First-principles data

Within HSE06, interstitial H near the interface of Si0.75Ge0.25 on Si(001) with the Si0.75Ge0.25 coherently strained (Si0.75Ge0.25, 8.3 Å from interface 1, bonding to Si: 2 at charge +1, 1 at charge -1) (remark: one site in one model; a metastable level; this method missed its lab check) is found to have a thermodynamic charge-state transition energy (+1/0) from the valence band top of Si0.75Ge0.25 of 0.71 eV, a trap level (+1/0) below E_C of Si0.75Ge0.25 of 0.20 eV, an energy of the +1/0 charge transition level above the valence-band maximum of silicon of 0.97 eV, an E_C − E_t (+1/0, Si) of 0.16 eV, a thermodynamic charge-state transition energy (0/-1) from the valence band top of Si0.75Ge0.25 of 0.22 eV and a trap level (0/-1) below E_C of Si0.75Ge0.25 of 0.70 eV.

interstitial H near the interface of SiO2 on Si0.75Ge0.25(001) strained to Si (8.3 Å into the Si0.75Ge0.25 from interface 1, bonded to 1 Ge + 1 Si at charge +1, bonded to 1 Si at charge -1) was studied in HISS (remark: one site in one model; the same calculation in HSE06 missed its lab check), where its thermodynamic charge-state transition energy (+1/-1) from the valence band top of Si0.75Ge0.25 equals 0.71 eV.

Within TASK, an interstitial H defect in the near-interface region of a HfO2/SiO2/Si0.75Ge0.25(001) stack with the Si0.75Ge0.25 strained to match Si (0.7 Å into the amorphous SiO2 from interface 4, the lower (001) face of Si0.75Ge0.25 against SiO2, bonded to 1 O at charge +1, bonded to 1 Si at charge -1) (remark: one site in one model; one charge is only metastable; the defect moves or rebonds away from this site; not converged with the cell's size; its depth differs with its charge; the same calculation in HSE06 missed its lab check) is found to have a thermodynamic charge-state transition energy (0/-1) from the valence band top of Si0.75Ge0.25 of -1.09 eV.